Calculated properties

Crystal & Space group & System & Theory & Remark & Result \\
\hline
trigonal In2Ga2SSe3 & P3m1 & Mn-on-In substitution (next to 1 In and 3 S), 1-in-8 replacement & r²SCAN+D3(BJ) & - & lattice constant a 3.854 Å; lattice constant c 16.20 Å; mean distance from the doped site to its 4 nearest neighbours 2.460 Å; change in volume per atom -1.177 % \\
orthorhombic Sc6Cu5Zn(010) slab & Cmmm & t_film = 20.5 Å & r²SCAN+D3(BJ) & - & work function 3.6 eV \\
monoclinic Si7Ge2Sn5 & Cm & neutral Ge vacancy (next to 1 Si and 3 Sn), 42-atom supercell, elemental reference states & DFT (LDA) & doubtful: it includes the strain energy of another functional's geometry & formation energy 1.5 eV \\
tetragonal ordered Hf0.8Ti0.2C & I4/m & - & DFT-PBEsol & - & formation energy -1.0 eV/atom \\